Calculated properties

At the DFT (r2SCAN) level, a 2D sheet of AlS (lattice parameters set to AlSe values) shows a CBM depth below vacuum of 3.41 eV.